Relaxed structures from a DFT study of Zr on Hf's site next to Zr on Hf's site in HfO2 (P21/c)

They can include metastable forms, forms that only their symmetry keeps from distorting, and reference structures, such as a clean host or a free molecule. Many lattices were held, and may come from another functional. Learned potentials proposed many of the starting structures, and made any amorphous part.

A supercell with the defect (46 Hf, 96 O and 2 Zr atoms), relaxed in r2SCAN:
144
Lattice="-4.2489 10.3633 -5.2169 4.2489 10.3633 5.2169 11.0918 -5.1816 -5.2374" pbc="T T T"
Zr 7.741 5.399 -8.937
O 6.158 6.522 -7.947
O 6.643 3.836 -7.723
O 6.656 9.03 -7.731
O 8.481 0.871 -7.04
O 3.366 6.052 -7.033
O 8.487 6.057 -7.029
O 8.48 11.233 -7.04
Hf 5.085 4.965 -6.752
Hf 5.085 10.146 -6.754
Hf 7.301 2.373 -6.319
Hf 2.19 7.556 -6.315
Hf 7.3 7.557 -6.319
O 9.02 -1.718 -6.04
O 3.907 3.462 -6.033
O 9.02 3.462 -6.04
O -1.207 8.645 -6.026
O 3.909 8.642 -6.035
O 9.021 8.645 -6.04
O 10.85 -3.907 -5.351
O 10.847 1.258 -5.35
O 5.733 1.256 -5.343
O 0.62 6.438 -5.336
O 5.733 6.437 -5.341
O 10.848 6.438 -5.349
O 0.62 11.62 -5.336
O 5.731 11.618 -5.343
O 10.847 11.616 -5.35
O 6.223 3.925 -5.116
O 1.109 9.106 -5.112
O 6.223 9.106 -5.119
O 8.048 1.719 -4.426
O 2.934 6.902 -4.421
O 8.047 6.902 -4.426
O -2.17 12.093 -4.418
O 2.934 12.084 -4.42
O 8.045 12.08 -4.426
Hf 9.767 -2.372 -4.147
Hf 4.654 2.807 -4.141
Hf 9.766 2.807 -4.148
Hf -0.455 7.984 -4.136
Hf 4.654 7.988 -4.141
Hf 9.766 7.988 -4.148
Hf -0.453 13.174 -4.134
Hf 4.653 13.17 -4.141
Hf 9.764 13.163 -4.144
Hf 6.87 0.216 -3.708
Hf 11.985 0.216 -3.716
Hf 1.758 5.397 -3.701
Hf 6.87 5.397 -3.708
Hf 11.981 5.399 -3.719
Hf 1.757 10.579 -3.701
Hf 6.869 10.577 -3.708
Hf 11.984 10.578 -3.716
Hf 6.871 15.761 -3.709
O 8.588 -0.871 -3.428
O 3.476 4.311 -3.423
O 8.589 4.31 -3.429
O -1.628 9.488 -3.41
O 3.477 9.493 -3.424
O 8.588 9.491 -3.428
O 3.476 14.674 -3.423
O 8.589 14.674 -3.431
O 5.301 1.334 -2.731
O 10.414 1.333 -2.738
O 0.188 6.516 -2.724
O 5.301 6.516 -2.731
O 10.41 6.516 -2.739
O 0.188 11.698 -2.724
O 5.302 11.697 -2.732
O 10.414 11.692 -2.738
O 5.301 16.879 -2.731
O 5.791 -1.335 -2.507
O 5.79 3.847 -2.506
O 10.903 3.847 -2.514
O 0.678 3.852 -2.5
O 0.681 9.029 -2.5
O 5.79 9.028 -2.507
O 10.903 9.029 -2.514
O 0.678 14.211 -2.5
O 5.79 14.21 -2.507
O 2.503 0.87 -1.807
O 7.616 0.87 -1.815
O 2.504 6.054 -1.81
O 7.615 6.052 -1.814
O 12.719 6.056 -1.828
O 2.503 11.234 -1.81
O 7.616 11.234 -1.815
O 2.504 16.415 -1.81
Hf 4.221 -0.216 -1.529
Hf -0.892 4.966 -1.522
Hf 4.223 4.967 -1.53
Hf 9.335 4.966 -1.537
Hf -0.889 10.145 -1.52
Hf 4.221 10.147 -1.53
Hf 9.334 10.147 -1.536
Hf -0.893 15.328 -1.522
Hf 4.222 15.328 -1.53
Hf 1.328 2.381 -1.094
Hf 6.438 2.374 -1.097
Hf 11.545 2.371 -1.104
Hf 1.326 7.556 -1.09
Hf 6.438 7.557 -1.097
Hf 11.547 7.56 -1.102
Hf 1.325 12.738 -1.09
Hf 6.438 12.737 -1.097
Hf 1.325 17.917 -1.09
O 3.047 3.465 -0.812
O 8.158 3.461 -0.818
O 13.262 3.452 -0.82
O 3.045 8.642 -0.812
O 8.157 8.643 -0.817
O 3.044 13.825 -0.812
O 4.869 6.438 -0.119
O 9.983 6.439 -0.126
O 4.869 11.62 -0.122
O 0.245 3.928 0.111
O 5.361 3.926 0.105
O 10.471 3.925 0.098
O 0.243 9.106 0.111
O 5.358 9.107 0.103
O 10.472 9.107 0.099
O 0.245 14.287 0.112
O 5.359 14.288 0.105
O 0.242 19.452 0.113
O 2.071 6.9 0.801
O 7.183 6.902 0.797
O 12.299 6.9 0.788
O 2.072 12.082 0.802
O 7.185 12.083 0.795
O 2.072 17.263 0.803
Hf 3.791 7.987 1.081
Hf 8.902 7.989 1.077
Hf 3.79 13.171 1.081
Hf 6.007 5.399 1.516
Hf 6.007 10.58 1.514
O 2.612 4.311 1.801
O 2.605 9.487 1.791
O 7.726 9.493 1.795
O 2.611 14.673 1.802
O 4.436 6.514 2.493
O 4.449 11.708 2.485
O 4.934 9.023 2.709
Zr 3.351 10.145 3.699
